With HSE06 on r2SCAN geometries, we obtain for an O atom (neighbours Ga at 1.84 Å (which has 3 O), Zn at 1.84 Å (3 O), In at 2.07 Å (5 O); 2.57 Å from the defect) at an O vacancy holding one H (charge +1; as H on metal; the missing O was bonded to 1 Ga and 3 Zn; nearest metals Ga at 1.7 Å, Zn at 2.0 Å, Zn at 2.3 Å, Zn at 2.6 Å and Ga at 3.8 Å) in low-density a-InGaZnO₄ (ρ = 4.75 g/cm³) (remark: such values missed their lab check; a learned potential made the glass) a NQCC C_Q for ¹⁷O of 4.23 MHz and a η (EFG) of 0.34.